DFT results

Compound	Symmetry	Method	Remark	n-type doping limit (E_CBM − EF) [eV]
HfNb3O6	R-3	r2SCAN with HSE06 band edges	only lower bounds	-0.32
triclinic HK2S4SbZn	#2	r2SCAN with HSE06 band edges	-	1.38
orthorhombic MoO3	#33	r2SCAN with HSE06 band edges	-	-0.51
ZrS2	P63mc	r2SCAN+rVV10 with HSE06 band edges	-	-0.84
monoclinic Li3NbO4	#13	r2SCAN with HSE06 band edges	only lower bounds	0.57
triclinic Ag2Mo2O7	-	r2SCAN with HSE06 band edges	-	1.14
monoclinic GaLaTe2	#11	r2SCAN+rVV10 with HSE06 band edges	-	0.49
monoclinic Ag5Ba2LaS6	#12	r2SCAN with HSE06 band edges	-	0.77
AlVO4	P-1	r2SCAN with HSE06 band edges	only lower bounds	0.42
monoclinic MgNa4O6Te	#5	r2SCAN with HSE06 band edges	only lower bounds	0.92
orthorhombic Mg4STe3	#31	r2SCAN+rVV10 with HSE06 band edges	-	-0.18
monoclinic As8HfO18	#15	r2SCAN with HSE06 band edges	only lower bounds	2.02